First-principles data

Within DFT (PBEsol), neutral v_O (site 2 of 3) in NaSrTa2O6 (Cmmm) (pure-element reservoirs, 30-atom supercell) is found to have an E_f of 6.56 eV.
Within WC, neutral v_Sb (site 4 of 4) in ordered In0.625Ga0.375As0.5Sb0.5 (P1) (pure-element reservoirs, 32-atom supercell) (remark: doubtful: it includes the strain energy of another functional's geometry) is found to have an E_f of 1.86 eV.
Within r2SCAN meta-GGA, neutral v_Cu (12-fold site) in YCu3Ga2 (P6_3/mmc) (pure-element reservoirs, 36-atom supercell) is found to have an E_f of 1.25 eV.
Within LAK, neutral v_Si (site 4 of 5) in GeSi11 (P31m) (Ge-rich case, periodic cell with 36 atoms) (remark: doubtful: it includes the strain energy of another functional's geometry) is found to have an E_f of 4.37 eV.
Within DFT (PBEsol), neutral v_Rh in MgRh2Ga4 (P4_2/mnm) (pure-element reservoirs, 28-atom supercell) is found to have an E_f of 2.11 eV.
Neutral Sb_Ga (site 2 of 6) in InGa6As4Sb3 (P1) (pure-element reservoirs, 28-atom supercell) was studied in DFT (PBEsol), where its E_f equals 1.89 eV.
Within r2SCAN meta-GGA, neutral C_i in Hf5VC2N4 (P3m1) (pure-element reservoirs, 48-atom supercell) is found to have an E_f of 3.50 eV.
Neutral v_N (next to 3 Mg, 2 Nb and 1 Zr) in Mg4ZrNb3N8 (R-3m) (pure-element reservoirs, 32-atom supercell) was studied in MACE-MPA-0 (machine-learned potential), where its E_f equals 2.53 eV.